DFT results

| Crystal | Symmetry | Method | Enthalpy of formation [eV/atom] | observed |
|---|---|---|---|---|
| Mo₃Sb₇ | Im3̄m | HSE06, corrected for spin-orbit coupling | -0.04 | - |
| ZrIr | Pm3̄m | vdW-DF2 | -0.90 | - |
| monoclinic GeP | C2/m | revPBE+D3 | -0.01 | formation enthalpy -21 kJ/mol, or -0.109 eV/atom (298.15 K) |
| La₂MgTiO₆ | P2₁/c | r2SCAN0 | -3.65 | - |